Relaxed structures from a DFT study of Cd substituting for Al at the Σ7 (321)[-111] symmetric tilt grain boundary in fcc Al; one Cd atom per 0.30 nm² of boundary, pulled along its normal at 0 K with the lateral lattice held, 52-site bicrystal 4.9 Å across at its narrowest with boundaries 14 Å apart

They can include metastable forms, forms that only their symmetry keeps from distorting, and reference structures, such as a clean host or a free molecule. Many lattices were held, and may come from another functional. Learned potentials proposed many of the starting structures, and made any amorphous part.

A periodic cell (50 Al and 2 Cd atoms), relaxed in r2SCAN with the lattice held, which leaves a compressive stress of 1.4 GPa along z:
52
Lattice="4.6057 4.3083 0 -2.3029 4.3083 0 0 0 28.5962" pbc="T T T"
Al 1.122 1.578 0.623
Cd -1.492 2.978 0.611
Al 1.063 4.307 0.622
Al 3.432 4.661 1.981
Al 1.116 6.205 2.508
Al 1.123 3.332 3.065
Al -1.16 4.9 3.449
Al 3.438 6.478 4.053
Al 3.447 3.708 4.608
Al 1.14 5.23 5.128
Al 1.143 2.441 5.666
Al -1.152 4.005 6.178
Al 3.443 5.545 6.707
Al 1.152 7.083 7.239
Al 1.152 4.31 7.769
Al 1.151 1.537 8.299
Al -1.14 3.075 8.832
Al 3.455 4.615 9.36
Al 1.16 6.179 9.872
Al 1.163 3.39 10.411
Al -1.144 4.913 10.931
Al -1.135 2.142 11.486
Al 3.463 3.719 12.087
Al 1.181 5.288 12.475
Al 1.189 2.417 13.03
Al -1.13 3.961 13.556
Al 1.232 4.313 14.92
Cd 3.787 5.642 14.909
Al 1.173 7.042 14.92
Al -1.137 3.96 16.279
Al 1.179 2.416 16.806
Al 1.172 5.288 17.363
Al 3.454 3.72 17.747
Al -1.144 2.143 18.351
Al -1.152 4.913 18.905
Al 1.155 3.39 19.426
Al 1.151 6.179 19.965
Al 3.446 4.615 20.476
Al -1.149 3.075 21.005
Al 1.143 1.537 21.537
Al 1.143 4.31 22.067
Al 1.143 7.083 22.598
Al 3.435 5.544 23.13
Al -1.16 4.005 23.658
Al 1.134 2.441 24.17
Al 1.131 5.229 24.71
Al 3.438 3.707 25.229
Al 3.43 6.477 25.784
Al -1.169 4.9 26.386
Al 1.114 3.332 26.774
Al 1.105 6.202 27.329
Al 3.425 4.659 27.854

A periodic cell (50 Al and 2 Cd atoms), relaxed in r2SCAN with the lattice held, which leaves a tensile stress of 2.1 GPa along z:
52
Lattice="4.6057 4.3083 0 -2.3029 4.3083 0 0 0 29.454" pbc="T T T"
Al 1.155 1.566 0.635
Cd -1.487 2.953 0.644
Al 1.115 4.309 0.637
Al 3.472 4.654 2.052
Al 1.138 6.182 2.62
Al 1.136 3.335 3.154
Al -1.149 4.901 3.598
Al 3.451 6.467 4.201
Al 3.453 3.699 4.755
Al 1.146 5.222 5.298
Al 1.147 2.442 5.843
Al -1.154 3.998 6.38
Al 3.441 5.539 6.913
Al 1.144 7.078 7.46
Al 1.142 4.305 8.002
Al 1.139 1.534 8.542
Al -1.158 3.072 9.091
Al 3.438 4.613 9.625
Al 1.137 6.169 10.159
Al 1.137 3.388 10.705
Al -1.169 4.912 11.249
Al 3.439 6.452 11.804
Al 3.434 3.71 12.405
Al 1.147 5.276 12.845
Al 1.146 2.429 13.385
Al -1.187 3.958 13.953
Al 1.176 4.309 15.363
Cd 3.78 5.665 15.376
Al 1.138 7.053 15.367
Al -1.179 3.966 16.779
Al 1.157 2.438 17.348
Al 1.157 5.283 17.882
Al 3.443 3.718 18.326
Al 3.448 6.459 18.927
Al -1.16 4.92 19.482
Al 1.147 3.396 20.026
Al 1.146 6.176 20.57
Al 3.447 4.62 21.106
Al -1.149 3.079 21.64
Al 1.148 1.54 22.187
Al 1.15 4.312 22.729
Al 1.152 7.084 23.269
Al 3.45 5.545 23.817
Al -1.147 4.004 24.352
Al 1.154 2.448 24.887
Al 1.154 5.229 25.432
Al 3.46 3.705 25.975
Al -1.148 2.165 26.53
Al -1.144 4.906 27.133
Al 1.144 3.341 27.573
Al 1.145 6.187 28.111
Al 3.477 4.658 28.679

A periodic cell (50 Al and 2 Cd atoms), relaxed in r2SCAN with the lattice held, which leaves a tensile stress of 4.6 GPa along z:
52
Lattice="4.6057 4.3083 0 -2.3029 4.3083 0 0 0 30.3119" pbc="T T T"
Al 1.175 1.581 0.66
Cd -1.507 2.945 0.656
Al 1.157 4.337 0.654
Al 3.51 4.675 2.131
Al 1.163 6.186 2.733
Al 1.158 3.36 3.251
Al -1.131 4.924 3.758
Al -1.137 2.174 4.353
Al 3.463 3.71 4.907
Al 1.163 5.236 5.472
Al 1.16 2.461 6.025
Al -1.146 4.009 6.579
Al 3.453 5.549 7.122
Al 1.148 7.086 7.68
Al 1.145 4.314 8.233
Al 1.143 1.541 8.785
Al -1.162 3.078 9.343
Al 3.437 4.618 9.886
Al 1.131 6.166 10.44
Al 1.128 3.39 10.993
Al -1.173 4.916 11.557
Al 3.428 6.453 12.112
Al 3.422 3.702 12.707
Al 1.133 5.266 13.213
Al 1.129 2.438 13.734
Al -1.218 3.951 14.335
Al 1.141 4.292 15.808
Cd 3.804 5.682 15.814
Al 1.123 7.047 15.825
Al -1.211 3.954 17.288
Al 1.135 2.442 17.888
Al 1.14 5.268 18.406
Al 3.429 3.705 18.915
Al 3.434 6.454 19.51
Al -1.166 4.918 20.063
Al 1.135 3.392 20.628
Al 1.137 6.167 21.18
Al 3.443 4.619 21.735
Al -1.156 3.079 22.278
Al 1.148 1.542 22.835
Al 1.151 4.314 23.389
Al 1.153 7.087 23.941
Al 3.457 5.55 24.499
Al -1.141 4.009 25.043
Al 1.164 2.461 25.596
Al 1.167 5.237 26.149
Al 3.468 3.711 26.713
Al -1.133 2.175 27.268
Al -1.128 4.925 27.864
Al 1.162 3.361 28.369
Al 1.165 6.187 28.889
Al 3.513 4.675 29.491

A periodic cell (50 Al and 2 Cd atoms), relaxed in r2SCAN with the lattice held, which leaves a tensile stress of 5.9 GPa along z:
52
Lattice="4.6057 4.3083 0 -2.3029 4.3083 0 0 0 31.1698" pbc="T T T"
Cd -1.481 2.96 0.427
Al 1.173 4.366 0.703
Al 1.264 1.638 1.161
Al 3.601 4.709 2.19
Al 1.331 6.257 2.856
Al 1.289 3.464 3.421
Al -1.021 5.006 3.936
Al -1.011 2.25 4.524
Al 3.587 3.789 5.068
Al 1.282 5.32 5.651
Al 1.285 2.536 6.217
Al -1.023 4.079 6.786
Al 3.577 5.617 7.335
Al 1.271 7.156 7.895
Al 1.27 4.379 8.456
Al 1.27 1.61 9.02
Al -1.037 3.142 9.583
Al 3.565 4.682 10.135
Al 1.259 6.222 10.698
Al 1.247 3.456 11.253
Al -1.044 4.986 11.826
Al -1.05 2.214 12.412
Al 3.537 3.755 12.94
Al 1.26 5.312 13.557
Al 1.272 2.514 14.055
Al -1.106 4.027 14.641
Cd 3.771 5.665 15.996
Al 1.125 4.263 16.289
Al 1.036 6.991 16.74
Al -1.302 3.921 17.772
Al 0.968 2.373 18.439
Al 1.01 5.167 19.004
Al 3.32 3.623 19.518
Al 3.311 6.379 20.106
Al -1.287 4.841 20.651
Al 1.018 3.31 21.233
Al 1.015 6.094 21.8
Al 3.323 4.551 22.368
Al -1.277 3.013 22.917
Al 1.029 1.474 23.478
Al 1.03 4.251 24.038
Al 1.03 7.019 24.603
Al 3.338 5.488 25.166
Al -1.264 3.948 25.718
Al 1.042 2.407 26.282
Al 1.054 5.174 26.836
Al 3.345 3.643 27.41
Al 3.351 6.416 27.996
Al -1.236 4.875 28.523
Al 1.041 3.317 29.142
Al 1.03 6.115 29.639
Al 3.407 4.602 30.225

A periodic cell (50 Al and 2 Cd atoms), relaxed in r2SCAN with the lattice held, which leaves a tensile stress of 6.9 GPa along z:
52
Lattice="4.6057 4.3083 0 -2.3029 4.3083 0 0 0 32.0277" pbc="T T T"
Cd -1.473 2.972 0.358
Al 1.203 4.438 0.762
Al 1.338 1.729 1.401
Al 3.685 4.767 2.344
Al 1.431 6.328 2.992
Al 1.374 3.561 3.589
Al -0.932 5.101 4.135
Al -0.932 2.338 4.705
Al 3.669 3.875 5.248
Al 1.364 5.412 5.843
Al 1.365 2.628 6.41
Al -0.943 4.165 6.993
Al 3.657 5.702 7.544
Al 1.349 7.241 8.105
Al 1.35 4.468 8.677
Al 1.352 1.698 9.245
Al -0.958 3.226 9.816
Al 3.644 4.764 10.374
Al 1.34 6.306 10.946
Al 1.332 3.538 11.497
Al -0.969 5.069 12.07
Al -0.966 2.298 12.679
Al 3.617 3.831 13.214
Al 1.346 5.387 13.819
Al 1.341 2.608 14.336
Al -0.991 4.135 14.903
Cd 3.786 5.654 16.383
Al 1.105 4.183 16.778
Al 0.975 6.894 17.419
Al -1.375 3.856 18.368
Al 0.88 2.298 19.012
Al 0.935 5.066 19.608
Al 3.241 3.527 20.154
Al 3.241 6.29 20.725
Al -1.361 4.754 21.267
Al 0.945 3.217 21.863
Al 0.943 6.002 22.428
Al 3.251 4.464 23.012
Al -1.349 2.928 23.561
Al 0.959 1.389 24.125
Al 0.956 4.162 24.697
Al 0.956 6.932 25.263
Al 3.265 5.405 25.833
Al -1.337 3.867 26.395
Al 0.968 2.326 26.964
Al 0.976 5.094 27.516
Al 3.275 3.562 28.09
Al 3.275 6.333 28.696
Al -1.309 4.799 29.232
Al 0.963 3.243 29.841
Al 0.968 6.023 30.353
Al 3.303 4.496 30.924

A periodic cell (50 Al and 2 Cd atoms), relaxed in r2SCAN with the lattice held, which leaves a tensile stress of 6.0 GPa along z:
52
Lattice="4.6057 4.3083 0 -2.3029 4.3083 0 0 0 33.7435" pbc="T T T"
Al 2.278 4.493 1.331
Al 0.02 6.053 1.868
Al 0.012 0.496 2.939
Al 2.342 6.317 3.525
Al 2.285 3.524 4.076
Al -0.002 5.079 4.584
Al -0.017 2.328 5.188
Al 2.281 8.17 5.749
Al 2.273 5.399 6.315
Al 2.277 2.608 6.858
Al -0.019 4.154 7.46
Al -0.033 1.377 7.989
Al 2.264 7.223 8.553
Al 2.269 4.453 9.121
Al -0.038 5.984 9.67
Al -0.037 3.209 10.25
Al -0.044 0.436 10.813
Al 2.265 6.294 11.345
Al 2.263 3.498 11.911
Al -0.068 5.045 12.464
Al -0.05 2.273 13.092
Al 2.273 8.13 13.713
Al 2.25 5.342 14.059
Al 2.271 2.596 14.741
Al 0.006 4.138 15.314
Cd 2.07 7.665 16.781
Al 0.033 4.13 18.203
Al 2.292 2.57 18.74
Al 2.3 8.128 19.811
Al -0.03 2.307 20.396
Al 0.028 5.099 20.947
Al 2.314 3.544 21.456
Al 2.328 6.296 22.059
Al 0.031 0.454 22.621
Al 0.038 3.224 23.186
Al 0.036 6.015 23.729
Al 2.331 4.47 24.331
Al 2.345 7.247 24.86
Al 0.048 1.401 25.424
Al 0.043 4.17 25.991
Al 2.35 2.639 26.541
Al 2.349 5.414 27.121
Al 2.356 8.187 27.685
Al 0.046 2.33 28.216
Al 0.049 5.125 28.781
Al 2.38 3.579 29.336
Al 2.361 6.35 29.963
Al 0.039 0.494 30.584
Al 0.062 3.282 30.929
Al 0.041 6.028 31.613
Al 2.306 4.486 32.185
Cd 0.241 0.958 33.652

A periodic cell (50 Al and 2 Cd atoms), relaxed in r2SCAN with the lattice held, which leaves a tensile stress of 6.9 GPa along z:
52
Lattice="4.6057 4.3083 0 -2.3029 4.3083 0 0 0 34.6014" pbc="T T T"
Al 2.284 4.481 1.457
Al 0.002 6.031 2.019
Al -0.008 0.475 3.103
Al 2.317 6.288 3.695
Al 2.257 3.501 4.245
Al -0.03 5.058 4.764
Al -0.045 2.305 5.383
Al 2.25 8.146 5.932
Al 2.24 5.375 6.51
Al 2.246 2.587 7.058
Al -0.052 4.13 7.669
Al -0.067 1.35 8.196
Al 2.23 7.197 8.769
Al 2.235 4.426 9.341
Al -0.076 5.954 9.896
Al -0.071 3.18 10.485
Al -0.081 0.406 11.058
Al 2.229 6.263 11.581
Al 2.227 3.463 12.152
Al -0.11 5.011 12.717
Al -0.085 2.249 13.359
Al 2.245 8.103 14.005
Al 2.201 5.31 14.296
Al 2.248 2.577 15.022
Al -0.027 4.122 15.635
Cd 2.051 7.66 17.227
Al 0.023 4.148 18.751
Al 2.304 2.597 19.315
Al 2.315 8.154 20.397
Al -0.011 2.34 20.991
Al 0.049 5.128 21.54
Al 2.337 3.57 22.058
Al 2.351 6.324 22.678
Al 0.057 0.482 23.228
Al 0.066 3.254 23.805
Al 0.061 6.042 24.353
Al 2.359 4.499 24.964
Al 2.374 7.279 25.491
Al 0.076 1.432 26.064
Al 0.071 4.203 26.637
Al 2.382 2.675 27.19
Al 2.378 5.449 27.781
Al 2.387 8.223 28.354
Al 0.077 2.367 28.876
Al 0.08 5.166 29.448
Al 2.417 3.619 30.013
Al 2.392 6.381 30.655
Al 0.062 0.527 31.301
Al 0.105 3.32 31.592
Al 0.059 6.052 32.319
Al 2.334 4.507 32.931
Cd 0.255 0.97 34.53

A periodic cell (50 Al and 2 Cd atoms), relaxed in r2SCAN with the lattice held, which leaves a tensile stress of 5.6 GPa along z:
52
Lattice="4.6057 4.3083 0 -2.3029 4.3083 0 0 0 32.4566" pbc="T T T"
Cd -1.749 4.228 0.814
Al 0.935 5.724 0.907
Al 1.008 2.957 1.576
Al 3.352 6.02 2.603
Al 3.366 3.252 3.156
Al 1.011 4.795 3.737
Al 1.028 2.033 4.305
Al -1.288 3.581 4.853
Al 3.312 5.109 5.381
Al 1.013 6.654 5.972
Al 1.012 3.864 6.521
Al 1.013 1.094 7.114
Al -1.296 2.631 7.641
Al 3.302 4.17 8.197
Al 1.012 5.707 8.763
Al 1.004 2.926 9.313
Al -1.302 4.462 9.889
Al 3.306 6 10.467
Al 3.298 3.237 10.975
Al 0.991 4.753 11.527
Al 0.981 1.994 12.125
Al -1.293 3.519 12.718
Al 3.286 5.056 13.293
Al 0.996 6.607 13.697
Al 1.009 3.87 14.418
Al 1.035 1.104 14.878
Cd 4.055 4.398 17.042
Al 1.374 2.907 17.136
Al 1.301 5.674 17.804
Al -1.043 2.611 18.831
Al -1.057 5.378 19.383
Al 1.298 3.835 19.965
Al 1.281 6.597 20.532
Al 3.598 5.049 21.081
Al -1.002 3.521 21.608
Al 1.297 1.976 22.2
Al 1.297 4.766 22.749
Al 1.296 7.536 23.341
Al 3.606 6 23.869
Al -0.992 4.461 24.425
Al 1.298 2.923 24.99
Al 1.306 5.705 25.54
Al 3.613 4.169 26.116
Al -0.996 2.63 26.693
Al -0.988 5.394 27.202
Al 1.32 3.878 27.754
Al 1.329 6.636 28.352
Al 3.604 5.112 28.944
Al -0.975 3.575 29.518
Al 1.314 2.024 29.925
Al 1.301 4.761 30.644
Al 1.275 7.527 31.104

A periodic cell (50 Al and 2 Cd atoms), relaxed in r2SCAN with the lattice held, which leaves a tensile stress of 6.3 GPa along z:
52
Lattice="4.6057 4.3083 0 -2.3029 4.3083 0 0 0 32.2421" pbc="T T T"
Cd -0.822 3.398 0.507
Al 2.072 5.145 0.973
Al 2.124 2.347 1.328
Al -0.085 1.157 2.519
Al 2.188 7.008 3.058
Al 2.158 4.214 3.638
Al -0.126 5.77 4.204
Al -0.146 3.007 4.768
Al 4.458 4.531 5.315
Al 2.156 6.07 5.902
Al 2.154 3.287 6.464
Al -0.155 4.828 7.044
Al -0.159 2.054 7.59
Al 2.146 7.904 8.162
Al 2.145 5.133 8.713
Al 2.142 2.359 9.266
Al -0.156 3.895 9.846
Al -0.167 1.12 10.412
Al 2.135 6.973 10.963
Al 2.134 4.19 11.54
Al -0.183 5.737 12.069
Al -0.16 2.942 12.679
Al 4.397 4.48 13.281
Al 2.123 6.042 13.754
Al 2.114 3.291 14.531
Al -0.207 4.854 14.809
Cd 3.135 5.232 16.627
Al 0.234 3.487 17.095
Al 0.183 6.286 17.448
Al 2.391 7.474 18.64
Al 0.12 1.624 19.179
Al 0.149 4.418 19.759
Al 2.434 2.861 20.324
Al 2.453 5.625 20.888
Al -2.151 4.1 21.436
Al 0.152 2.561 22.022
Al 0.154 5.343 22.585
Al 2.462 3.802 23.164
Al 2.466 6.576 23.71
Al 0.162 0.727 24.283
Al 0.162 3.498 24.833
Al 0.166 6.272 25.386
Al 2.463 4.736 25.966
Al 2.475 7.511 26.532
Al 0.173 1.658 27.083
Al 0.173 4.44 27.659
Al 2.491 2.894 28.189
Al 2.468 5.689 28.799
Al -2.089 4.151 29.401
Al 0.185 2.589 29.875
Al 0.194 5.34 30.65
Al 2.516 3.778 30.93

A periodic cell (50 Al and 2 Cd atoms), relaxed in PBEsol with the lattice held, which leaves a compressive stress of 0.7 GPa along z:
52
Lattice="4.6375 4.338 0 -2.3188 4.338 0 0 0 28.7938" pbc="T T T"
Al 1.148 1.58 0.622
Cd -1.47 3.004 0.608
Al 1.087 4.315 0.62
Al 3.476 4.695 1.98
Al 1.145 6.259 2.484
Al 1.14 3.343 3.075
Al -1.147 4.923 3.446
Al 3.471 6.517 4.061
Al 3.483 3.729 4.624
Al 1.155 5.262 5.145
Al 1.159 2.45 5.697
Al -1.153 4.028 6.212
Al 3.471 5.578 6.743
Al 1.165 7.127 7.28
Al 1.164 4.335 7.816
Al 1.161 1.543 8.353
Al -1.144 3.092 8.891
Al 3.479 4.643 9.421
Al 1.169 6.221 9.936
Al 1.171 3.408 10.489
Al -1.156 4.943 11.009
Al -1.143 2.152 11.573
Al 3.474 3.745 12.185
Al 1.186 5.325 12.556
Al 1.185 2.413 13.151
Al -1.153 3.977 13.653
Al 1.228 4.359 15.016
Cd 3.785 5.669 15.006
Al 1.169 7.095 15.02
Al -1.158 3.979 16.376
Al 1.175 2.415 16.88
Al 1.179 5.33 17.472
Al 3.467 3.749 17.845
Al -1.151 2.156 18.457
Al -1.164 4.946 19.021
Al 1.163 3.412 19.541
Al 1.16 6.225 20.094
Al 3.471 4.647 20.61
Al -1.153 3.096 21.139
Al 1.153 1.547 21.677
Al 1.154 4.339 22.213
Al 1.156 7.131 22.75
Al 3.462 5.582 23.288
Al -1.162 4.031 23.818
Al 1.149 2.454 24.333
Al 1.145 5.266 24.885
Al 3.472 3.732 25.406
Al 3.459 6.522 25.97
Al -1.158 4.93 26.582
Al 1.129 3.35 26.954
Al 1.131 6.261 27.548
Al 3.47 4.697 28.05

A periodic cell (50 Al and 2 Cd atoms), relaxed in PBEsol with the lattice held, which leaves a tensile stress of 2.4 GPa along z:
52
Lattice="4.6375 4.338 0 -2.3188 4.338 0 0 0 29.6576" pbc="T T T"
Al 1.182 1.582 0.64
Cd -1.464 2.998 0.635
Al 1.134 4.33 0.638
Al 3.515 4.708 2.045
Al 1.166 6.257 2.59
Al 1.154 3.366 3.165
Al -1.138 4.942 3.585
Al -1.155 2.185 4.204
Al 3.49 3.737 4.771
Al 1.16 5.27 5.313
Al 1.162 2.465 5.872
Al -1.154 4.034 6.414
Al 3.471 5.584 6.95
Al 1.158 7.133 7.506
Al 1.155 4.341 8.053
Al 1.152 1.549 8.6
Al -1.161 3.097 9.155
Al 3.465 4.648 9.693
Al 1.148 6.217 10.233
Al 1.149 3.412 10.791
Al -1.179 4.945 11.334
Al 3.464 6.496 11.902
Al 3.448 3.741 12.52
Al 1.156 5.316 12.943
Al 1.145 2.425 13.513
Al -1.205 3.973 14.059
Al 1.172 4.345 15.469
Cd 3.77 5.678 15.45
Al 1.123 7.093 15.474
Al -1.213 3.967 16.871
Al 1.133 2.419 17.42
Al 1.146 5.312 17.993
Al 3.44 3.738 18.41
Al 3.455 6.493 19.033
Al -1.188 4.941 19.6
Al 1.142 3.409 20.141
Al 1.14 6.214 20.701
Al 3.458 4.646 21.241
Al -1.167 3.094 21.779
Al 1.146 1.548 22.334
Al 1.149 4.339 22.88
Al 1.153 7.132 23.428
Al 3.466 5.583 23.983
Al -1.159 4.033 24.522
Al 1.158 2.464 25.062
Al 1.157 5.269 25.619
Al 3.485 3.736 26.163
Al -1.159 2.185 26.731
Al -1.141 4.942 27.348
Al 1.151 3.366 27.769
Al 1.162 6.256 28.343
Al 3.512 4.709 28.888

A periodic cell (50 Al and 2 Cd atoms), relaxed in PBEsol with the lattice held, which leaves a tensile stress of 4.6 GPa along z:
52
Lattice="4.6375 4.338 0 -2.3188 4.338 0 0 0 30.5214" pbc="T T T"
Al 1.222 1.599 0.656
Cd -1.457 2.997 0.668
Al 1.189 4.357 0.652
Al 3.556 4.725 2.116
Al 1.189 6.256 2.698
Al 1.173 3.384 3.249
Al -1.121 4.956 3.731
Al -1.138 2.191 4.348
Al 3.497 3.738 4.917
Al 1.173 5.272 5.482
Al 1.17 2.472 6.046
Al -1.152 4.034 6.61
Al 3.477 5.584 7.158
Al 1.155 7.129 7.724
Al 1.152 4.336 8.285
Al 1.148 1.543 8.846
Al -1.173 3.089 9.412
Al 3.455 4.639 9.961
Al 1.133 6.2 10.522
Al 1.13 3.401 11.088
Al -1.193 4.935 11.652
Al 3.441 6.482 12.222
Al 3.426 3.717 12.839
Al 1.13 5.289 13.321
Al 1.115 2.417 13.872
Al -1.251 3.947 14.456
Al 1.119 4.316 15.917
Cd 3.766 5.676 15.906
Al 1.085 7.075 15.923
Al -1.254 3.946 17.374
Al 1.11 2.414 17.958
Al 1.127 5.286 18.513
Al 3.423 3.715 18.991
Al 3.44 6.481 19.609
Al -1.194 4.933 20.179
Al 1.13 3.4 20.744
Al 1.134 6.201 21.308
Al 3.456 4.64 21.871
Al -1.171 3.09 22.42
Al 1.151 1.544 22.985
Al 1.155 4.337 23.547
Al 1.159 7.13 24.107
Al 3.481 5.585 24.673
Al -1.146 4.035 25.222
Al 1.176 2.474 25.784
Al 1.18 5.275 26.349
Al 3.504 3.742 26.914
Al -1.13 2.194 27.484
Al -1.114 4.959 28.103
Al 1.182 3.388 28.579
Al 1.199 6.262 29.135
Al 3.564 4.73 29.719

A periodic cell (50 Al and 2 Cd atoms), relaxed in PBEsol with the lattice held, which leaves a tensile stress of 6.2 GPa along z:
52
Lattice="4.6375 4.338 0 -2.3188 4.338 0 0 0 31.3852" pbc="T T T"
Al 1.237 1.622 0.688
Cd -1.475 3.001 0.665
Al 1.224 4.394 0.669
Al 3.592 4.75 2.189
Al 1.213 6.268 2.798
Al 1.19 3.408 3.331
Al -1.105 4.979 3.877
Al -1.122 2.205 4.49
Al 3.504 3.749 5.063
Al 1.186 5.282 5.645
Al 1.18 2.485 6.221
Al -1.145 4.04 6.8
Al 3.483 5.586 7.365
Al 1.158 7.129 7.939
Al 1.154 4.335 8.518
Al 1.152 1.541 9.092
Al -1.174 3.084 9.669
Al 3.455 4.631 10.231
Al 1.129 6.187 10.812
Al 1.124 3.389 11.387
Al -1.194 4.922 11.969
Al 3.432 6.467 12.542
Al 3.415 3.692 13.155
Al 1.12 5.262 13.701
Al 1.098 2.402 14.235
Al -1.281 3.92 14.843
Al 1.085 4.275 16.363
Cd 3.783 5.668 16.358
Al 1.072 7.046 16.359
Al -1.284 3.916 17.881
Al 1.097 2.399 18.49
Al 1.118 5.26 19.023
Al 3.413 3.689 19.569
Al 3.431 6.464 20.181
Al -1.196 4.919 20.756
Al 1.122 3.386 21.337
Al 1.127 6.183 21.911
Al 3.453 4.627 22.494
Al -1.176 3.081 23.055
Al 1.149 1.537 23.633
Al 1.152 4.331 24.208
Al 1.156 7.125 24.783
Al 3.481 5.582 25.36
Al -1.148 4.035 25.923
Al 1.178 2.479 26.503
Al 1.184 5.276 27.079
Al 3.501 3.743 27.659
Al -1.125 2.198 28.236
Al -1.108 4.973 28.844
Al 1.186 3.403 29.395
Al 1.207 6.264 29.926
Al 3.592 4.748 30.536

A periodic cell (50 Al and 2 Cd atoms), relaxed in PBEsol with the lattice held, which leaves a tensile stress of 7.5 GPa along z:
52
Lattice="4.6375 4.338 0 -2.3188 4.338 0 0 0 32.249" pbc="T T T"
Cd -1.494 3.006 0.645
Al 1.249 1.652 0.699
Al 1.258 4.437 0.694
Al 3.647 4.795 2.261
Al 1.26 6.3 2.887
Al 1.229 3.445 3.4
Al -1.061 5.022 4.012
Al -1.079 2.24 4.613
Al 3.541 3.782 5.19
Al 1.23 5.315 5.791
Al 1.224 2.52 6.377
Al -1.105 4.071 6.968
Al 3.525 5.616 7.544
Al 1.2 7.16 8.132
Al 1.195 4.365 8.718
Al 1.196 1.574 9.314
Al -1.131 3.114 9.901
Al 3.498 4.66 10.476
Al 1.172 6.209 11.068
Al 1.16 3.417 11.648
Al -1.15 4.952 12.243
Al 3.474 6.496 12.846
Al 3.45 3.707 13.406
Al 1.166 5.278 14.06
Al 1.15 2.438 14.559
Al -1.259 3.94 15.182
Cd 3.777 5.667 16.659
Al 1.076 4.248 16.816
Al 1.037 7.019 17.243
Al -1.316 3.904 18.395
Al 1 2.358 19.038
Al 1.056 5.185 19.609
Al 3.371 3.629 20.163
Al 3.378 6.414 20.783
Al -1.246 4.87 21.349
Al 1.078 3.335 21.953
Al 1.082 6.141 22.536
Al 3.409 4.592 23.142
Al -1.216 3.048 23.71
Al 1.116 1.505 24.294
Al 1.118 4.3 24.888
Al 1.123 7.093 25.481
Al 3.455 5.553 26.064
Al -1.175 4.009 26.642
Al 1.153 2.46 27.236
Al 1.167 5.257 27.813
Al 3.475 3.723 28.423
Al -1.14 2.184 28.995
Al -1.114 4.968 29.582
Al 1.166 3.391 30.234
Al 1.199 6.248 30.724
Al 3.606 4.759 31.342

A periodic cell (50 Al and 2 Cd atoms), relaxed in PBEsol with the lattice held, which leaves a tensile stress of 8.0 GPa along z:
52
Lattice="4.6375 4.338 0 -2.3188 4.338 0 0 0 33.1128" pbc="T T T"
Cd -1.365 3.044 0.279
Al 1.33 4.527 0.8
Al 1.457 1.796 1.363
Al 3.836 4.863 2.376
Al 1.556 6.437 3.028
Al 1.488 3.63 3.651
Al -0.833 5.182 4.205
Al -0.844 2.393 4.804
Al 3.789 3.941 5.387
Al 1.463 5.483 5.992
Al 1.457 2.672 6.575
Al -0.868 4.219 7.186
Al 3.764 5.764 7.769
Al 1.429 7.309 8.35
Al 1.426 4.516 8.95
Al 1.429 1.726 9.553
Al -0.908 3.26 10.145
Al 3.726 4.803 10.725
Al 1.405 6.351 11.337
Al 1.385 3.56 11.894
Al -0.927 5.102 12.498
Al -0.934 2.304 13.121
Al 3.657 3.847 13.66
Al 1.394 5.429 14.364
Al 1.367 2.614 14.871
Al -1.039 4.131 15.412
Cd 3.651 5.607 16.789
Al 0.976 4.112 17.375
Al 0.858 6.849 17.951
Al -1.524 3.794 18.957
Al 0.759 2.22 19.61
Al 0.83 5.025 20.235
Al 3.149 3.473 20.786
Al 3.161 6.263 21.385
Al -1.472 4.715 21.964
Al 0.854 3.174 22.574
Al 0.86 5.986 23.155
Al 3.186 4.442 23.766
Al -1.447 2.898 24.349
Al 0.889 1.355 24.931
Al 0.891 4.149 25.531
Al 0.889 6.94 26.136
Al 3.226 5.408 26.724
Al -1.409 3.865 27.308
Al 0.915 2.32 27.917
Al 0.936 5.11 28.475
Al 3.242 3.569 29.086
Al 3.258 6.371 29.695
Al -1.331 4.828 30.235
Al 0.919 3.238 30.981
Al 0.957 6.064 31.446
Al 3.373 4.552 31.985

A periodic cell (50 Al and 2 Cd atoms), relaxed in PBEsol with the lattice held, which leaves a tensile stress of 6.1 GPa along z:
52
Lattice="4.6375 4.338 0 -2.3188 4.338 0 0 0 33.9767" pbc="T T T"
Al 1.122 6.756 1.299
Al 1.175 3.995 1.783
Al -1.142 2.748 2.893
Al 3.523 4.283 3.481
Al 1.138 5.79 4.041
Al 1.16 3.018 4.546
Al -1.18 4.589 5.164
Al 3.45 6.136 5.75
Al 3.438 3.342 6.316
Al 1.121 4.867 6.87
Al 1.129 2.085 7.487
Al -1.208 3.627 8.023
Al 3.423 5.171 8.603
Al 1.108 6.721 9.182
Al 1.102 3.927 9.739
Al 1.101 1.132 10.333
Al -1.228 2.676 10.899
Al 3.416 4.233 11.458
Al 1.091 5.756 12.029
Al 1.065 2.974 12.586
Al -1.237 4.512 13.224
Al 3.401 6.069 13.843
Al 3.395 3.267 14.235
Al 1.073 4.829 14.94
Al 1.106 2.048 15.445
Cd 3.261 5.465 16.877
Al 1.189 1.908 18.287
Al 1.136 4.669 18.769
Al 3.453 5.916 19.879
Al -1.212 4.381 20.467
Al 1.174 2.874 21.027
Al 1.152 5.646 21.533
Al 3.492 4.076 22.151
Al -1.138 2.528 22.737
Al -1.126 5.323 23.302
Al 1.191 3.797 23.857
Al 1.183 6.579 24.473
Al 3.521 5.038 25.009
Al -1.11 3.493 25.59
Al 1.205 1.943 26.169
Al 1.211 4.738 26.726
Al 1.213 7.532 27.319
Al 3.542 5.988 27.886
Al -1.102 4.431 28.445
Al 1.224 2.908 29.015
Al 1.25 5.69 29.573
Al 3.551 4.151 30.212
Al -1.086 2.595 30.831
Al -1.08 5.396 31.22
Al 1.241 3.834 31.928
Al 1.209 6.615 32.434
Cd -0.95 3.199 33.866
